Task: estimate the HSEsol result for Cd substituting for Ga (site 3 of 3) in ScCu4Ga3O8 in P2/m (1 in 6).
Answer: computed widest DOS gap near the Fermi level EF 1.839 eV, computed energy gap between occupied and unoccupied states 0.000 eV, cell spin magnetic moment 1 μ_B and max. atomic spin moment ms 0.280 μ_B

Q: What does optB88-vdW give for vanadium replacing Zr in monoclinic ZrO2 in P21/c, No. 14 (sublattice concentration 1/8)?
A: The cell spin magnetic moment is 1 μ_B.

Task: estimate the HSE result for a (110) thin film of Co2 Pt1 (slab thickness ca. 7 Å, Miller indices {100} in the underlying cubic lattice, Rh substitution at the outermost Co positions) (remark: doubtful: the cells may be in different spin or electronic states, so their differences needn't come from the stated change).
Answer: average DOS within approximately ±0.2 eV of the Fermi level 0.508 states/eV per atom, spin polarization near the Fermi level -35.75 % and max. atomic spin moment ms 2.284 μ_B

Task: estimate the SevenNet-0 (machine-learned potential) result for Ta substituting for W in WAl5 in C2/c (1 in 6).
Answer: substitution energy E_sub -0.24 eV

Task: estimate the GGA-PBEsol result for Cu1 Se2 Y1 in P2/m, No. 10.
Answer: elastic-constant Debye temperature TD 272.8 K

Q: What does HSE give for a neutral Cr self-interstitial (Cr_i) in Al1 Cr3 Se8 Zn2 in R-3m, No. 166 (28-atom supercell) (remark: doubtful: the moment doesn't fit the electron count, so bands are partly filled on this k-mesh)?
A: The cell spin magnetic moment is 23.75 μ_B and the max. atomic spin moment ms is 4.045 μ_B.

Task: estimate the r²SCAN result for the (001) surface of Co2 Sc5 in C2/c, No. 15 (15.8 Å thick).
Answer: E_surf 1.46 J/m²

Task: estimate the PBEsol+DMFT result for the (100) surface of MnAuO3 in P21/m (4.4 Å film) (remark: not the ground state).
Answer: largest persistent d-electron local moment in the paramagnet 3.848 μ_B and largest equal-time local magnetic moment of any d shell 3.938 μ_B

Q: What does BEEF-vdW give for Pd2P in Cmc21 (remark: doubtful: it includes the strain energy of another functional's geometry)?
A: The formation energy is -0.34 eV per atom.

Task: estimate the r²SCAN result for Hf replacing U (Hf_U) in Cu2 Ge2 U1 in I4/mmm, No. 139 (sublattice concentration 1/5).
Answer: average DOS within approximately ±0.4 eV of the Fermi level 0.464 states/eV per atom, spin polarization near the Fermi level 51.42 %, cell spin magnetic moment 11.24 μ_B and max. atomic spin moment ms 2.516 μ_B

Task: estimate the r²SCAN result for Hg substituting for Zn (4-fold site) in KZn4P3 in R-3m (1 in 16).
Answer: substitution energy E_sub 0.97 eV

Q: What does HSE12 give for the (11-20) surface of Co2 Ni7 in P-31m, No. 162 (4.2 Å thick) (remark: doubtful: the run may have ended in a false, metastable or unconverged electronic or spin state)?
A: The average DOS within approximately ±0.2 eV of the Fermi level is 0.151 states/eV per atom, the spin polarization near the Fermi level is 53.84 % and the max. atomic spin moment ms is 2.244 μ_B.

Task: estimate the r²SCAN result for Co4 Rh3 Ru5 in P3m1, No. 156 (remark: doubtful).
Answer: elastic tensor component C11 302.4 GPa, elastic tensor component C12 343.3 GPa, elastic tensor component C13 165.2 GPa, elastic tensor component C33 464.2 GPa and elastic tensor component C44 41.83 GPa

Q: What does r²SCAN give for a (10-10) thin film of Ba2 S3 Y1 (thickness ≈ 14 Å, indices referred to the ordered cell, Pb substituted for the outermost Ba)?
A: The average DOS within approximately ±0.2 eV of the Fermi level is 0.335 states/eV per atom.

Task: estimate the GGA-PBEsol result for InAlS2 in I4/mcm (remark: without LO-TO splitting).
Answer: highest-frequency Γ mode without LO–TO splitting 507 cm^-1

Task: estimate the HSE result for W replacing Sc (W_Sc) in S1 Sc1 in P63/mmc, No. 194 (sublattice concentration 1/16).
Answer: average DOS within approximately ±0.4 eV of the Fermi level 0.352 states/eV per atom